Calculated properties

With HSE06 ΔSCF on r²SCAN+rVV10 geometries, we obtain for an F atom (in a molecule with no bond to the surface; bonded to Br; accepting 2 H bonds from O; one of 2 alike) of intact adsorbed BrF3 on silanol-terminated SiO2 (α-cristobalite, (101) face) with 4.9 single ≡Si–OH sites per nm² (coverage 0.61 × 10¹⁴ cm⁻²) (remark: not checked against measurements) a F 1s binding energy shift with respect to the F–Br (1.83 Å) F of the free BrF3 molecule of -1.18 eV.

With RPBE ΔSCF on r²SCAN+rVV10 geometries, we obtain for an F atom (bonded to Ti of the surface) of reacted hexafluorobutadiene (split into C4F5 (on Ti) and F (on Ti)) on clean TiN(100) (coverage 0.86 × 10¹⁴ cm⁻²) (remark: not checked against measurements; other products may be lower) a ΔE_B(F 1s) + Φ(adsorbate-free surface), relative to gaseous C4F6 F bonded to C at 1.35 Å of -7.06 eV.

With HSE06 ΔSCF on r²SCAN+rVV10 geometries, we obtain for an F atom (bonded to C; one of 6 alike) of intact adsorbed hexafluoroacetylacetone (enol) on am-HfO2 with a surface F concentration of 6.7 at./nm² (coverage 0.84 × 10¹⁴ cm⁻²) (remark: not checked against measurements; one small patch, and a learned potential made the glass; the surface is metastable, as it has a lower form; a bond of the surface opens) a core-level F 1s binding-energy shift relative to F bonded to C in gaseous Hhfac, a mean over 6 such atoms of -0.93 eV.

With HSE06 ΔSCF on r²SCAN geometries, we obtain for F on O's site next to Si on Zr's site in monoclinic ZrO2 (space group P21/c) (charge -1, on the O site with 4 Zr at 2.15 to 2.27 Å, atom: F with 3 Zr at 2.19 to 2.29 Å, 3 O at 2.44 to 2.59 Å and 1 Si at 2.71 Å, part of the defect) (remark: such values missed their lab check, which had only other elements) a F 1s binding energy minus that of fluorine substituting for oxygen in charge state +1 of -0.91 eV.

Calculations on an F atom (bonded to Si of the surface; one of 2 alike) of reacted CHF3 (split into CHF (on N) and 2 × F (on Si)) on bare β-Si3N4 (0001) surface (coverage 0.67 × 10¹⁴ cm⁻²) with PBEsol ΔSCF on r²SCAN+rVV10 geometries (remark: not checked against measurements; the surface is metastable, as it has a lower form; other products may be lower) yield a F 1s XPS chemical shift referenced to the F atom bonded to C in the free CHF3 molecule of -3.18 eV.

With PBEsol ΔSCF on r²SCAN+rVV10 geometries, we obtain for an F atom (in F4HMoO; bonded to Mo; accepting an H bond from O; one of 4 alike) of the adsorbed product of the step O-MoF5* + H2O → O-MoF4(OH)* + HF (earlier: MoF6 binds at O-H and loses F as HF) on amorphous InGaZnO4 with 6.9 OH per nm² (coverage 0.86 per nm²) (remark: not checked against measurements; one small patch, and a learned potential made the glass; the surface is metastable, as it has a lower form; the product may have lower forms) a F 1s XPS chemical shift referenced to the F atom bonded to Mo in the free MoF6 molecule of -3.67 eV.

With r²SCAN ΔSCF on r²SCAN+rVV10 geometries, we obtain for an F atom (in CF2; bonded to C; one of 2 alike) of reacted CF2 (turned into CClF2 (with Cl from the slab, on Si)) on Si(111), with one Cl on each top Si atom (coverage 0.87 per nm²) (remark: not checked against measurements; other products may be lower) a F 1s XPS chemical shift referenced to the F atom bonded to C in the free CF2 molecule of -3.46 eV, an initial-state contribution to the F 1s core-level shift relative to F bonded to C in gas-phase CF2 of -0.90 eV and a final-state relaxation contribution to the F 1s chemical shift from fluorine bonded to carbon in the free CF2 molecule of -2.56 eV.

Calculations on an F atom (bonded to S; F-S 1.60 Å) of intact adsorbed SF4 on bare (0001) surface of α-Al2O3 (coverage 0.73 × 10¹⁴ cm⁻²) with PBEsol ΔSCF on r²SCAN+rVV10 geometries (remark: not checked against measurements; partly dissociated, with a bond stretched by over 18%; at best metastable, as a reacted form is lower; less sure, as electrons probably drifted into a level that the hole pulls down) yield a F 1s XPS chemical shift with respect to the F atom of gas-phase SF4 that is bound to S and lies 1.56 Å from its non-hydrogen neighbour of -2.45 eV.